Simulation summary

Calculations on HfTi2N2 [Immm] with DFT (r2SCAN) yield a shear modulus of 141 GPa and a tensile modulus of 347 GPa.